r2SCAN+rVV10 gives Sn2Nb2O7 (100) (space group #15) a surface energy of 0.72 J/m2. r2SCAN meta-GGA predicts that Ta2Co2GeSi (110) (space group #115) (ISPIN = 1) has a surface energy of 3.01 J/m2. r2SCAN+U gives the (102) surface of BeNiAl3BO8 (space group Pmc21) a surface energy of 1.91 J/m2. r2SCAN+rVV10 predicts that GdO (10-14) (space group #166) has a surface energy of 0.94 J/m2. r2SCAN meta-GGA predicts that BaReO3 (210) (space group #221) has a surface energy of 1.44 J/m2. r2SCAN meta-GGA predicts that Gd2V2O2Se3 (10-1) (space group #12) (alternative termination) has a surface energy of 0.98 J/m2. r2SCAN meta-GGA predicts that BeIr2O4 (121) (space group #62) has a surface energy of 1.78 J/m2. r2SCAN meta-GGA predicts that Na3LiW2Mo4Se8 (100) (space group #2) has a surface energy of 0.43 J/m2. r2SCAN meta-GGA gives Nb3WIr2Pt6 (131) (space group #5) a surface energy of 2.35 J/m2. r2SCAN+rVV10 gives InGa3S6 (110) (space group #7) a surface energy of 0.58 J/m2. r2SCAN+rVV10 predicts that Nb2IF4 (110) (space group #229) has a surface energy of 0.28 J/m2. r2SCAN meta-GGA gives Y6Pt7Zn (10-10) (space group #148) a surface energy of 1.16 J/m2. r2SCAN meta-GGA predicts that Mg2SnSeI4 (041) (space group #63) (remark: perhaps lowered by a distortion) has a surface energy of 0.04 J/m2. r2SCAN meta-GGA gives Zr4W3Re5 (302) (space group #38) a surface energy of 3.01 J/m2. r2SCAN meta-GGA predicts that the (110) surface of TaNiRh (space group I4mm) (no spin) has a surface energy of 2.24 J/m2. DFT-LDA gives the (11-20) surface of CuRuO2 (space group R-3m) a surface energy of 1.50 J/m2.